We ran HSE06@PBE on Ga2B3P5 (Imm2) (ε_[001] = +2.4%, uniaxial) and found that its calculated band gap is 0.88 eV.